First-principles data

- tetragonal LiHg2InS4 (space group I-4, no. 82): GGA-PBEsol formation energy -0.59 eV/atom
- tetragonal UCo2Ni2Sn (space group P-4m2, no. 115), (2,2) superlattice: GGA-PBEsol formation energy -0.19 eV/atom
- Nb6AlSb (space group Pm-3), 1 + 1 superlattice: r²SCAN formation energy -0.28 eV/atom
- rhombohedral ordered GaAs0.25P0.25Sb0.5 (space group R-3m, no. 166), (2,2) superlattice: r²SCAN (remark: doubtful: it includes the strain energy of another functional's geometry) formation energy 0.02 eV/atom
- tetragonal VZnAlGa (space group I-4m2, no. 119), (3,3) superlattice: GGA-PBEsol formation energy -0.16 eV/atom
- rhombohedral Ta3Nb3GaPt (space group R3, no. 146), (1,1) superlattice: PET-OMAD-S (machine-learned potential) formation energy -0.32 eV/atom
- SrLiCuO2 (space group Imma), 1 + 1 superlattice: r²SCAN formation energy -1.89 eV/atom
- Hf2Ni3CuGa2 (space group P3m1): r2SCAN-L (remark: doubtful: it includes the strain energy of another functional's geometry) formation energy -0.52 eV/atom
- triclinic Cd3Hg3S4Se2 (space group P1, no. 1), (1,1) superlattice: LDA (remark: doubtful: it includes the strain energy of another functional's geometry) formation energy -0.46 eV/atom
- Ti2Ta2Ru2Co3Ni3 (space group R3m), 2 + 2 superlattice: MACE-MPA-0 (machine-learned potential) formation energy -0.27 eV/atom
- D019 Ni3Sn: HSE06 (remark: doubtful: it includes the strain energy of another functional's geometry) formation energy -0.17 eV/atom; vs lab value: formation enthalpy -93.8 kJ/mol (LT, 298 K)
- orthorhombic Ca2Pt2Al (space group Immm, no. 71): PET-OMAD-S (machine-learned potential) formation energy -0.97 eV/atom
- monoclinic ordered Mg0.5Zn0.5S0.5Se0.25Te0.25 (space group Pm, no. 6), (2,2) superlattice: r²SCAN formation energy -1.10 eV/atom
- tetragonal MgAl2S4 (space group I-4, no. 82): GGA-PBEsol formation energy -1.19 eV/atom
- XA-type Fe2CoSi: LAK (remark: doubtful: it includes the strain energy of another functional's geometry) formation energy -0.14 eV/atom
- monoclinic ordered CaMo0.5W0.5O4 (space group P2/c, no. 13), (2,2) superlattice: GGA-PBEsol formation energy -2.64 eV/atom